the second intermediate in the aqueous cleavage of the Ga-Sb bond of Ga(OH)2(H2O)-SbH2 (a cluster model of GaSb) by HF, 3 further explicit waters, etchant at 1 mol/L, a path on which the metal first binds the new group; at this point: with the bond broken and a new group other than water on the metal
functional: ωB97M-V/SMD//B3LYP-D4
Wiberg bond order between the central Ga and the leaving Sb: 0.04
net atomic charge of the gallium centre from intrinsic atomic orbitals: 1.48 e
IAO-derived partial atomic charge on the Sb being displaced: -0.47 e
Wiberg bond index (WBI) for the new Ga-F bond: 0.61

intermediate in the aqueous oxidation of the Ga-Sb bond of Ga(OH)2(H2O)-SbH2 (a cluster model of GaSb) by H2O2, 3 further explicit waters, etchant at 1 mol/L, multistep oxidation; at this point: with the bond whole and a new group other than water on the metal
functional: ωB97M-V/SMD//B3LYP-D4
Wiberg bond order between the central Ga and the leaving Sb: 1
net atomic charge of the gallium centre from intrinsic atomic orbitals: 0.95 e
IAO-derived partial atomic charge on the Sb being displaced: 0.16 e

GaSb model cluster GaCl2(H2O)-SbH2 at the second intermediate of its gallium–antimony bond cleavage by HF in aqueous medium, 3 further explicit waters, etchant at 1 mol/L, a path on which the metal first binds the new group; at this point: with the bond whole and a new group other than water on the metal
functional: ωB97M-V/SMD//B3LYP-D4
Wiberg bond order between the central Ga and the leaving Sb: 0.79
net atomic charge of the gallium centre from intrinsic atomic orbitals: 0.83 e
IAO-derived partial atomic charge on the Sb being displaced: 0.74 e
Wiberg bond index (WBI) for the new Ga-F bond: 0.52

first transition state in the aqueous oxidation of the Ga-Sb bond of Ga(OH)2(H2O)-SbH2 (a cluster model of GaSb) by H2O2, 3 further explicit waters, etchant at 1 mol/L, multistep oxidation; at this point: Ga-O forms and H transfer
functional: ωB97M-V/SMD//B3LYP-D4
Wiberg bond order between the central Ga and the leaving Sb: 1.01
net atomic charge of the gallium centre from intrinsic atomic orbitals: 0.94 e
IAO-derived partial atomic charge on the Sb being displaced: 0.18 e
WBI of the forming Ga–O bond: 0.24

first transition state for Ga–Sb bond cleavage in Ga(OH)2(H2O)-SbH2 (GaSb cluster model) by HCl in water, 3 further explicit waters, etchant at 1 mol/L, its parts already together, a path on which the metal first binds the new group; at this point: Ga-Cl forms
functional: ωB97M-V/SMD//B3LYP-D4
Wiberg bond order between the central Ga and the leaving Sb: 1.02
net atomic charge of the gallium centre from intrinsic atomic orbitals: 0.92 e
IAO-derived partial atomic charge on the Sb being displaced: 0.19 e
WBI of the forming Ga–Cl bond: 0.20

first transition state for Ga–Sb bond cleavage in GaCl2(H2O)-SbH2 (GaSb cluster model) by HF in water, 3 further explicit waters, etchant at 1 mol/L, a path on which the metal first binds the new group; at this point: Ga-F forms and H transfer
functional: ωB97M-V/SMD//B3LYP-D4
Wiberg bond order between the central Ga and the leaving Sb: 0.97
net atomic charge of the gallium centre from intrinsic atomic orbitals: 0.65 e
IAO-derived partial atomic charge on the Sb being displaced: 0.17 e
WBI of the forming Ga–F bond: 0.25

second TS in the aqueous Ga-Sb bond-breaking reaction between HBr and the GaCl2(H2O)-SbH2 cluster model of GaSb, 3 further explicit waters, etchant at 1 mol/L, its parts already together, a path on which the metal first binds the new group; at this point: H transfer
functional: ωB97M-V/SMD//B3LYP-D4
Wiberg bond order between the central Ga and the leaving Sb: 0.85
net atomic charge of the gallium centre from intrinsic atomic orbitals: 0.52 e
IAO-derived partial atomic charge on the Sb being displaced: 0.55 e

transition state in the aqueous cleavage of the Ga-Sb bond of GaCl2(H2O)-SbH2 (a cluster model of GaSb) by OH⁻, 3 further explicit waters, etchant at 1 mol/L, hydrolysis; at this point: Ga-O forms, Ga-Sb breaks and 2 H transfers
functional: ωB97M-V/SMD//B3LYP-D4
Wiberg bond order between the central Ga and the leaving Sb: 0.79
net atomic charge of the gallium centre from intrinsic atomic orbitals: 0.77 e
IAO-derived partial atomic charge on the Sb being displaced: 0.35 e
WBI of the forming Ga–O bond: 0.42